DFT results

- Pt3 Te2, atomically thin sheet: DFT-PBE (remark: without LO-TO splitting) top optical phonon 195 cm⁻¹
- C3 Hf3 P1 Zr1 [Pmmm]: DFT-r2SCAN volume 13.9 Å³ per atom
- ScCdInO4 [R3m], +0.8% biaxial strain in the (0001) plane: AM05 volume 14.0 Å³ per atom
- B1 Ga1 In2 N4 [Cm], at p = 2 GPa: DFT-PBE mean electron mass 0.10 electron masses